Simulation summary

Fe7Co2 [P-3m1, trigonal], +1.5% (0001) biaxial strain, out-of-plane dimension fixed
functional: EAM (force field)
strain energy per atom: 6.872 meV atom⁻¹
average in-plane stress (tensile positive): 6.112 GPa

Mg4La2NdAg4 [Immm, orthorhombic]
functional: PBEsol
E_form: -0.19 eV/atom

FrCrS2 [R-3m, rhombohedral]
functional: PBEsol
softest optical mode frequency at q = 0 (negative if unstable): 64.19 cm-1

Co3CuAl3 [R3m, rhombohedral]
functional: LDA
total magnetic moment per atom: 0.33 μB per atom